Relaxed structures from a DFT study of interstitial Au at the Lomer edge dislocation in Si (Fd-3m)

They can include metastable forms and reference structures, such as a clean host or a free molecule. Learned potentials proposed many of the starting structures, and made any amorphous part.

The defect in the dipole's cell (AuSi560, charge +1), relaxed in r2SCAN:
561
Lattice="19.118 -19.3038 -1.9265 19.1181 19.3038 1.9234 0 0 15.3992" pbc="T T T"
Si 19.211 -17.247 -0.001
Si 21.226 -15.863 -0.003
Si 17.401 -15.841 -0.001
Si 15.891 -11.691 0
Si 19.63 -11.741 -0.002
Si 23.473 -11.728 -0.004
Si 12.127 -11.563 0.002
Si 25.453 -10.362 -0.005
Si 10.197 -10.296 0.001
Si 14.05 -10.3 0
Si 17.781 -10.327 -0.001
Si 21.552 -10.346 -0.003
Si 8.281 -6.476 0.001
Si 12.117 -6.476 0
Si 15.824 -6.316 -0.001
Si 19.524 -6.198 -0.003
Si 23.392 -6.172 -0.008
Si 31.34 -6.078 -0.032
Si 27.377 -6.022 0.004
Si 10.199 -5.24 0
Si 6.501 -5.025 0
Si 13.898 -5.026 -0.001
Si 17.572 -4.818 -0.003
Si 21.386 -4.805 -0.004
Si 33.391 -4.754 -0.015
Si 25.286 -4.745 -0.024
Si 29.405 -4.623 -0.043
Si 9.006 -1.246 -0.001
Si 11.385 -1.247 -0.001
Si 5.426 -0.764 -0.001
Si 14.961 -0.765 -0.003
Si 1.566 -0.708 -0.003
Si 18.815 -0.706 -0.005
Si 22.661 -0.66 -0.013
Si 35.946 -0.668 -0.009
Si 32.042 -0.557 -0.007
Au 28.748 -1.202 1.175
Si 18.872 -18.589 1.925
Si 17.585 -14.487 1.924
Si 21.402 -14.493 1.923
Si 19.536 -13.107 1.923
Si 23.401 -13.131 1.921
Si 15.822 -13.005 1.924
Si 10.198 -9.017 1.927
Si 14.05 -9.016 1.926
Si 17.78 -8.99 1.924
Si 21.55 -8.955 1.921
Si 25.453 -8.927 1.92
Si 29.323 -8.921 1.918
Si 12.128 -7.751 1.925
Si 8.268 -7.75 1.926
Si 15.892 -7.628 1.925
Si 19.624 -7.565 1.923
Si 23.469 -7.569 1.921
Si 27.385 -7.478 1.919
Si 10.199 -3.995 1.925
Si 6.598 -3.726 1.925
Si 13.801 -3.727 1.925
Si 17.366 -3.464 1.923
Si 21.163 -3.438 1.922
Si 25.027 -3.4 1.92
Si 33.65 -3.387 1.921
Si 29.76 -3.242 1.882
Si 8.514 -2.479 1.925
Si 11.884 -2.478 1.925
Si 5.011 -2.097 1.925
Si 15.387 -2.096 1.923
Si 19.162 -2.046 1.923
Si 22.98 -2 1.925
Si 35.675 -2.022 1.921
Si 31.826 -1.93 1.925
Si 26.49 -1.61 1.912
Si 7.945 1.898 1.923
Si 12.441 1.898 1.923
Si 3.949 2.025 1.924
Si 16.434 2.027 1.923
Si 20.283 2.065 1.924
Si 34.536 2.1 1.924
Si 24.045 2.155 1.937
Si 30.981 2.455 1.944
Si 10.193 3.116 1.923
Si 6.051 3.348 1.923
Si 14.333 3.348 1.923
Si 18.271 3.446 1.923
Si 22.071 3.5 1.928
Si 25.677 3.743 1.93
Si 32.914 3.699 1.924
Si 29.308 3.99 1.931
Si 8.261 7.49 1.922
Si 12.133 7.488 1.921
Si 16.039 7.572 1.922
Si 19.874 7.574 1.923
Si 23.614 7.627 1.924
Si 27.382 7.744 1.926
Si 10.199 8.933 1.92
Si 14.062 8.935 1.919
Si 17.955 8.963 1.922
Si 21.725 8.987 1.923
Si 25.46 9.009 1.925
Si 23.694 12.99 1.923
Si 16.15 13.122 1.914
Si 20 13.104 1.921
Si 18.143 14.495 1.92
Si 21.947 14.487 1.923
Si 27.599 2.5 1.951
Si 19.212 -17.247 3.85
Si 21.226 -15.863 3.848
Si 17.401 -15.841 3.85
Si 15.891 -11.691 3.849
Si 19.63 -11.741 3.848
Si 23.473 -11.728 3.846
Si 25.453 -10.362 3.845
Si 17.78 -10.327 3.848
Si 21.552 -10.346 3.847
Si 19.522 -6.199 3.848
Si 23.387 -6.172 3.849
Si 27.368 -6.013 3.828
Si 31.313 -6.04 3.845
Si 17.571 -4.819 3.849
Si 21.384 -4.806 3.848
Si 9.006 -1.245 3.85
Si 14.963 -0.764 3.849
Si 7.554 0.548 3.849
Si 12.834 0.548 3.849
Si 3.619 0.672 3.85
Si 16.764 0.674 3.849
Si 30.489 1.196 3.849
Si 10.194 4.577 3.848
Si 6.175 4.745 3.848
Si 14.212 4.745 3.848
Si 18.102 4.814 3.849
Si 33.011 5.008 3.848
Si 8.235 6.042 3.847
Si 12.154 6.042 3.847
Si 16.104 6.173 3.848
Si 17.966 10.349 3.848
Si 21.732 10.32 3.849
Si 14.073 10.367 3.847
Si 16.052 11.734 3.847
Si 19.89 11.742 3.848
Si 23.621 11.68 3.849
Si 12.15 11.816 3.843
Si 22.154 15.84 3.849
Si 18.368 15.857 3.848
Si 20.357 17.252 3.848
Si 12.127 -11.564 3.853
Si 10.198 -10.296 3.852
Si 14.05 -10.3 3.851
Si 8.281 -6.476 3.852
Si 12.117 -6.477 3.851
Si 15.823 -6.317 3.851
Si 10.199 -5.24 3.851
Si 6.5 -5.025 3.851
Si 13.898 -5.027 3.85
Si 25.28 -4.747 3.863
Si 33.385 -4.748 3.854
Si 29.363 -4.563 3.858
Si 11.385 -1.247 3.85
Si 5.424 -0.764 3.851
Si 1.562 -0.707 3.851
Si 18.819 -0.706 3.851
Si 22.671 -0.656 3.861
Si 35.937 -0.666 3.851
Si 32.013 -0.55 3.855
Si 26.506 -0.434 3.932
Si 20.62 0.723 3.851
Si 24.415 0.846 3.889
Si 34.128 0.768 3.852
Si 28.093 1.244 3.854
Si 21.905 4.844 3.857
Si 25.599 5.034 3.859
Si 29.312 5.236 3.856
Si 19.958 6.213 3.851
Si 23.672 6.32 3.853
Si 27.391 6.472 3.853
Si 31.235 6.466 3.851
Si 25.463 10.291 3.851
Si 18.862 -18.592 5.773
Si 17.585 -14.487 5.774
Si 21.402 -14.493 5.772
Si 19.536 -13.107 5.773
Si 23.402 -13.13 5.771
Si 15.823 -13.005 5.773
Si 10.199 -9.018 5.778
Si 14.048 -9.019 5.778
Si 17.778 -8.993 5.775
Si 21.548 -8.957 5.772
Si 25.455 -8.921 5.766
Si 29.319 -8.914 5.766
Si 8.269 -7.75 5.777
Si 12.128 -7.752 5.776
Si 15.891 -7.63 5.776
Si 19.621 -7.567 5.774
Si 23.464 -7.57 5.773
Si 27.384 -7.463 5.763
Si 10.196 -3.994 5.775
Si 6.59 -3.724 5.775
Si 13.803 -3.726 5.775
Si 17.379 -3.462 5.774
Si 21.198 -3.437 5.774
Si 25.139 -3.336 5.775
Si 33.488 -3.343 5.773
Si 29.323 -3.081 5.762
Si 8.509 -2.478 5.774
Si 11.884 -2.479 5.775
Si 4.997 -2.097 5.775
Si 15.394 -2.098 5.773
Si 19.183 -2.051 5.773
Si 23.032 -2.015 5.776
Si 35.591 -2.019 5.773
Si 27.024 -1.884 5.766
Si 31.593 -1.894 5.775
Si 7.944 1.898 5.774
Si 12.442 1.898 5.774
Si 3.949 2.025 5.775
Si 16.436 2.026 5.775
Si 20.286 2.065 5.778
Si 34.536 2.1 5.776
Si 24.048 2.152 5.811
Si 27.614 2.482 5.783
Si 30.994 2.452 5.769
Si 10.193 3.116 5.773
Si 6.051 3.348 5.773
Si 14.334 3.348 5.774
Si 18.273 3.445 5.775
Si 22.074 3.498 5.788
Si 25.691 3.728 5.781
Si 32.918 3.703 5.77
Si 29.315 3.981 5.774
Si 8.261 7.491 5.771
Si 12.133 7.489 5.772
Si 16.039 7.573 5.774
Si 19.874 7.574 5.777
Si 23.613 7.629 5.779
Si 27.384 7.745 5.778
Si 10.198 8.934 5.771
Si 14.062 8.936 5.773
Si 17.954 8.963 5.775
Si 21.725 8.988 5.776
Si 25.461 9.009 5.777
Si 23.694 12.99 5.776
Si 16.144 13.126 5.779
Si 19.998 13.104 5.776
Si 18.14 14.496 5.776
Si 21.946 14.487 5.775
Si 19.209 -17.248 7.697
Si 21.225 -15.864 7.697
Si 17.398 -15.844 7.698
Si 15.888 -11.696 7.703
Si 19.629 -11.741 7.698
Si 23.474 -11.726 7.695
Si 12.125 -11.572 7.706
Si 25.454 -10.357 7.693
Si 10.199 -10.299 7.703
Si 14.048 -10.305 7.703
Si 17.778 -10.33 7.7
Si 21.551 -10.346 7.697
Si 8.278 -6.475 7.701
Si 12.116 -6.476 7.7
Si 15.823 -6.316 7.7
Si 19.523 -6.199 7.698
Si 23.389 -6.166 7.696
Si 27.35 -6.021 7.691
Si 31.28 -6.023 7.689
Si 10.197 -5.239 7.7
Si 6.497 -5.024 7.7
Si 13.898 -5.026 7.7
Si 17.572 -4.818 7.698
Si 21.385 -4.808 7.698
Si 25.279 -4.738 7.695
Si 33.349 -4.739 7.696
Si 29.312 -4.556 7.686
Si 9.005 -1.245 7.699
Si 11.386 -1.246 7.7
Si 5.42 -0.764 7.7
Si 14.969 -0.765 7.698
Si 1.553 -0.708 7.7
Si 18.835 -0.708 7.698
Si 22.703 -0.661 7.7
Si 35.918 -0.666 7.698
Si 26.645 -0.536 7.696
Si 31.975 -0.544 7.7
Si 7.552 0.547 7.699
Si 12.837 0.547 7.698
Si 3.614 0.67 7.699
Si 16.773 0.671 7.698
Si 20.64 0.716 7.698
Si 24.506 0.776 7.699
Si 34.109 0.765 7.697
Si 28.117 1.239 7.7
Si 30.5 1.231 7.701
Si 10.194 4.578 7.697
Si 6.175 4.746 7.698
Si 14.213 4.746 7.698
Si 18.102 4.815 7.699
Si 21.907 4.841 7.71
Si 25.606 5.028 7.705
Si 33.013 5.008 7.696
Si 29.315 5.227 7.701
Si 8.235 6.043 7.697
Si 12.153 6.042 7.697
Si 16.103 6.173 7.699
Si 19.959 6.212 7.704
Si 23.677 6.314 7.702
Si 27.396 6.467 7.701
Si 31.235 6.463 7.7
Si 17.965 10.35 7.7
Si 21.733 10.32 7.702
Si 25.465 10.29 7.703
Si 14.069 10.37 7.698
Si 16.051 11.732 7.703
Si 19.89 11.74 7.701
Si 23.623 11.679 7.701
Si 12.147 11.822 7.698
Si 22.131 15.843 7.699
Si 18.311 15.868 7.699
Si 20.324 17.253 7.698
Si 18.863 -18.591 9.622
Si 17.585 -14.487 9.621
Si 21.402 -14.492 9.621
Si 19.536 -13.107 9.622
Si 23.402 -13.129 9.62
Si 15.82 -13.009 9.631
Si 10.197 -9.017 9.626
Si 14.049 -9.017 9.626
Si 17.779 -8.992 9.624
Si 21.549 -8.955 9.621
Si 25.451 -8.924 9.62
Si 29.314 -8.915 9.618
Si 12.128 -7.751 9.625
Si 8.268 -7.749 9.626
Si 15.892 -7.629 9.624
Si 19.622 -7.567 9.622
Si 23.466 -7.567 9.62
Si 27.377 -7.471 9.618
Si 10.196 -3.994 9.624
Si 6.588 -3.723 9.625
Si 13.804 -3.725 9.624
Si 17.381 -3.462 9.623
Si 21.204 -3.436 9.621
Si 25.151 -3.339 9.618
Si 33.476 -3.342 9.62
Si 29.316 -3.099 9.616
Si 8.508 -2.478 9.624
Si 11.884 -2.479 9.624
Si 4.994 -2.098 9.624
Si 15.396 -2.098 9.623
Si 19.187 -2.052 9.622
Si 23.043 -2.019 9.621
Si 35.582 -2.021 9.62
Si 27.046 -1.894 9.614
Si 31.579 -1.898 9.62
Si 7.943 1.898 9.623
Si 12.444 1.897 9.622
Si 3.947 2.024 9.623
Si 16.44 2.025 9.622
Si 20.294 2.061 9.621
Si 24.088 2.11 9.619
Si 34.531 2.097 9.621
Si 27.618 2.474 9.623
Si 31.002 2.467 9.625
Si 10.193 3.115 9.622
Si 6.05 3.347 9.622
Si 14.336 3.346 9.622
Si 18.279 3.441 9.621
Si 22.1 3.471 9.621
Si 25.697 3.721 9.626
Si 32.924 3.711 9.625
Si 29.313 3.981 9.628
Si 8.26 7.493 9.62
Si 12.13 7.492 9.621
Si 16.036 7.575 9.623
Si 19.87 7.58 9.622
Si 23.619 7.623 9.628
Si 27.389 7.739 9.628
Si 10.195 8.939 9.619
Si 14.058 8.939 9.623
Si 17.951 8.966 9.624
Si 21.728 8.984 9.626
Si 25.465 9.005 9.627
Si 23.688 12.993 9.624
Si 16.122 13.138 9.623
Si 19.986 13.11 9.624
Si 18.123 14.498 9.623
Si 21.938 14.488 9.624
Si 19.213 -17.247 11.545
Si 21.227 -15.863 11.545
Si 17.403 -15.84 11.545
Si 19.63 -11.742 11.547
Si 23.474 -11.727 11.546
Si 25.454 -10.36 11.545
Si 17.78 -10.327 11.549
Si 21.551 -10.346 11.545
Si 12.116 -6.476 11.55
Si 15.823 -6.316 11.549
Si 19.523 -6.198 11.547
Si 23.389 -6.166 11.545
Si 27.352 -6.022 11.546
Si 31.283 -6.026 11.544
Si 10.197 -5.239 11.549
Si 6.497 -5.024 11.549
Si 13.898 -5.026 11.549
Si 17.572 -4.818 11.547
Si 21.385 -4.808 11.545
Si 25.28 -4.738 11.541
Si 33.35 -4.74 11.543
Si 29.313 -4.556 11.545
Si 9.006 -1.245 11.548
Si 11.386 -1.246 11.549
Si 5.42 -0.764 11.548
Si 14.968 -0.765 11.547
Si 1.554 -0.708 11.548
Si 18.834 -0.708 11.546
Si 22.699 -0.661 11.542
Si 35.921 -0.667 11.543
Si 26.638 -0.54 11.533
Si 31.979 -0.55 11.544
Si 7.552 0.547 11.548
Si 12.836 0.547 11.547
Si 3.615 0.671 11.548
Si 16.772 0.672 11.546
Si 20.638 0.717 11.545
Si 24.5 0.778 11.54
Si 34.112 0.763 11.544
Si 28.12 1.226 11.539
Si 30.502 1.222 11.545
Si 10.193 4.578 11.546
Si 6.175 4.746 11.546
Si 14.212 4.745 11.546
Si 18.103 4.812 11.544
Si 21.903 4.846 11.53
Si 8.234 6.043 11.545
Si 12.152 6.042 11.544
Si 16.105 6.169 11.544
Si 19.958 6.214 11.539
Si 21.729 10.322 11.548
Si 25.463 10.292 11.549
Si 14.06 10.378 11.545
Si 17.959 10.354 11.547
Si 16.043 11.739 11.547
Si 19.885 11.743 11.547
Si 23.62 11.68 11.548
Si 12.132 11.833 11.542
Si 22.127 15.844 11.548
Si 18.304 15.868 11.547
Si 20.32 17.252 11.547
Si 15.891 -11.691 11.552
Si 12.126 -11.565 11.552
Si 10.197 -10.297 11.551
Si 14.049 -10.301 11.55
Si 8.278 -6.475 11.55
Si 25.614 5.019 11.553
Si 33.009 5 11.559
Si 29.312 5.215 11.56
Si 23.682 6.308 11.552
Si 27.399 6.463 11.554
Si 31.232 6.455 11.556
Si 24.03 2.166 13.419
Si 18.877 -18.589 13.47
Si 17.585 -14.487 13.473
Si 21.402 -14.493 13.471
Si 19.536 -13.108 13.472
Si 23.401 -13.131 13.47
Si 15.822 -13.006 13.475
Si 10.198 -9.016 13.476
Si 14.05 -9.016 13.474
Si 17.78 -8.99 13.474
Si 21.549 -8.957 13.47
Si 25.455 -8.924 13.472
Si 29.322 -8.921 13.467
Si 12.128 -7.751 13.474
Si 8.268 -7.75 13.475
Si 15.892 -7.628 13.473
Si 19.624 -7.566 13.472
Si 23.467 -7.571 13.467
Si 27.386 -7.47 13.471
Si 10.196 -3.994 13.474
Si 6.59 -3.724 13.474
Si 13.803 -3.726 13.473
Si 17.377 -3.462 13.472
Si 21.195 -3.437 13.47
Si 25.13 -3.337 13.463
Si 33.494 -3.346 13.468
Si 29.329 -3.094 13.484
Si 8.509 -2.478 13.473
Si 11.884 -2.479 13.474
Si 4.997 -2.097 13.474
Si 15.393 -2.097 13.472
Si 19.181 -2.05 13.471
Si 23.027 -2.013 13.467
Si 35.595 -2.02 13.468
Si 27.005 -1.878 13.468
Si 31.599 -1.898 13.471
Si 7.944 1.898 13.472
Si 12.441 1.898 13.472
Si 3.949 2.025 13.472
Si 16.434 2.026 13.47
Si 20.284 2.064 13.466
Si 34.54 2.099 13.465
Si 30.985 2.432 13.487
Si 27.622 2.455 13.463
Si 10.192 3.116 13.471
Si 6.051 3.348 13.471
Si 14.333 3.348 13.471
Si 18.272 3.444 13.47
Si 22.062 3.51 13.453
Si 25.698 3.714 13.48
Si 32.912 3.691 13.487
Si 29.314 3.967 13.495
Si 8.26 7.49 13.47
Si 12.132 7.489 13.469
Si 16.04 7.57 13.466
Si 19.876 7.572 13.468
Si 23.614 7.626 13.471
Si 27.384 7.744 13.475
Si 10.196 8.934 13.468
Si 14.064 8.931 13.461
Si 17.956 8.96 13.468
Si 21.726 8.986 13.471
Si 25.461 9.008 13.473
Si 23.689 12.992 13.473
Si 16.123 13.137 13.471
Si 19.987 13.109 13.472
Si 18.125 14.497 13.471
Si 21.938 14.487 13.472
Si 26.41 -0.422 15.29
Si 7.555 0.548 15.397
Si 12.833 0.548 15.397
Si 3.621 0.672 15.398
Si 16.761 0.675 15.396
Si 20.614 0.723 15.395
Si 34.145 0.773 15.391
Si 24.36 0.893 15.356
Si 28.073 1.244 15.443
Si 30.505 1.184 15.437
Si 10.194 4.577 15.396
Si 6.175 4.745 15.397
Si 14.213 4.745 15.396
Si 18.102 4.814 15.396
Si 21.906 4.842 15.394
Si 25.602 5.029 15.396
Si 33.009 5.007 15.402
Si 29.31 5.232 15.405
Si 8.235 6.043 15.396
Si 12.154 6.041 15.395
Si 16.103 6.173 15.395
Si 19.959 6.213 15.396
Si 23.674 6.317 15.396
Si 27.391 6.47 15.4
Si 31.233 6.464 15.4
Si 17.969 10.345 15.393
Si 21.733 10.319 15.396
Si 25.464 10.291 15.398
Si 14.079 10.357 15.384
Si 16.055 11.727 15.389
Si 19.891 11.74 15.395
Si 23.622 11.679 15.397
Si 12.16 11.799 15.373
Si 22.132 15.843 15.397
Si 18.314 15.866 15.396
Si 20.326 17.253 15.396
